## gaseous c-C4H8⁺, doublet, cation of: cyclobutane
ωB97X-D3(BJ) results
minimum Hirshfeld charge on a single CH2 group: 0.22 e
maximum Hirshfeld partial charge among the CH2 groups: 0.28 e
Hirshfeld spin population per CH2 group (minimum value): 0.22
highest Hirshfeld spin density on any one CH2 group: 0.28